At the DD-PBE0 on r2SCAN geometries level, an interstitial Ir impurity in carbon-doped silicon oxide (SiCOH) with 2 CH3 per 3 Si (charge +1, Fermi level at mid-gap, mean over cells' lowest sites) (remark: not checked against measurements; the glass is a bond-switching model) shows a solution energy (against a free Ir atom) of -1.98 eV.